Within r2SCAN+rVV10, CsSbCl6 [R-3m, no. 166] is found to have a cell volume per atom of 29.9 A^3/atom.